Simulation summary

CdSe in Fm-3m, +2% biaxial strain in the (001) plane, other dimensions held / r2SCAN / mean distance to the nearest neighbour: 2.843 Å / shortest distance from Se to its first shell of neighbours: 2.843 Å / longest distance from Se to its first shell of neighbours: 2.900 Å
Ir2NiPt in I-4m2, +1.5% biaxial strain in the (001) plane, other dimensions held / r2SCAN / mean distance to the nearest neighbour: 2.700 Å / shortest distance from Ni to its first shell of neighbours: 2.700 Å / longest distance from Ni to its first shell of neighbours: 2.718 Å
BaO6Rh2 in P-31m, on the lattice of CaRh2O6 / PBEsol / mean distance to the nearest neighbour: 1.968 Å / mean distance from the Ba site to its 6 nearest neighbours: 2.467 Å
Hf2S in P63/mmc, +2.4% uniaxial strain along [11-20], other dimensions held / r2SCAN / mean distance to the nearest neighbour: 2.635 Å / shortest distance from Hf to its first shell of neighbours: 2.635 Å / longest distance from Hf to its first shell of neighbours: 2.648 Å
NV in P-62m, on the lattice of TiN / r2SCAN / mean distance to the nearest neighbour: 1.986 Å / mean distance from the V site to its first shell of neighbours: 2.083 Å
Cd2O7P2 in C2/m, on the lattice of Co2P2O7 / r2SCAN / mean distance to the nearest neighbour: 1.609 Å / mean distance from the Cd site to its 6 nearest neighbours: 2.176 Å
MnO in P63mc, on the lattice of CdO / r2SCAN / mean distance to the nearest neighbour: 2.172 Å / mean distance from the Mn site to its 4 nearest neighbours: 2.196 Å
BiBr6Li2Na in R-3, +2.25% biaxial strain in the (0001) plane, other dimensions held / r2SCAN / mean distance to the nearest neighbour: 2.776 Å / shortest distance from Na to its first shell of neighbours: 3.011 Å / longest distance from Na to its first shell of neighbours: 3.011 Å
hexagonal B2Nb, +1.6% biaxial strain in the (10-10) plane, other dimensions held / r2SCAN / mean distance to the nearest neighbour: 2.014 Å / shortest distance from Nb to its first shell of neighbours: 2.461 Å / longest distance from Nb to its first shell of neighbours: 2.477 Å
Ca2HgP2 in I4/mmm, on the lattice of Sr2HgP2 / HSE06 / mean distance to the nearest neighbour: 2.593 Å / mean distance from the Ca site to its 5 nearest neighbours: 3.088 Å
GeSn in P-3m1, +1.6% biaxial strain in the (0001) plane, other dimensions held / r2SCAN / mean distance to the nearest neighbour: 2.653 Å / shortest distance from Sn to its first shell of neighbours: 2.676 Å / longest distance from Sn to its first shell of neighbours: 2.772 Å
MgCdZnSe3 in R3m, on the lattice of MgCdZnS3 / r2SCAN / mean distance to the nearest neighbour: 2.418 Å / mean distance from the Se site to its 4 nearest neighbours: 2.448 Å
BaCaIn2N2 in Imma, on the lattice of BaSrIn2N2 / r2SCAN / mean distance to the nearest neighbour: 2.239 Å / mean distance from the Ca site to its 5 nearest neighbours: 2.755 Å
ilmenite-type ZnGeO3 in R-3, +3% biaxial strain in the (11-20) plane, other dimensions held / r2SCAN / mean distance to the nearest neighbour: 1.917 Å / shortest distance from O to its first shell of neighbours: 1.882 Å / longest distance from O to its first shell of neighbours: 2.029 Å
Ag3CaGa2 in Cmmm, +2% biaxial strain in the (001) plane, other dimensions held / r2SCAN / mean distance to the nearest neighbour: 2.816 Å / shortest distance from Ag to its first shell of neighbours: 2.729 Å / longest distance from Ag to its first shell of neighbours: 3.538 Å
Ag2BaRh in R3m / r2SCAN (remark: doubtful: two programs disagree under PBEsol) / mean distance to the nearest neighbour: 2.764 Å / lattice constant c: 16.12 Å